Calculated properties

chalcopyrite beryllium silicon nitride [I-42d] / DFT-r2SCAN / density: 3.25 g/cm³ / formation energy with respect to competing phases: -141 meV atom⁻¹ / crystal binding energy relative to isolated atoms: 5.91 eV/atom; vs measured: BeSiN2 (wurtzite, P63mc): density = 3.24 g/cm³ (X-ray density)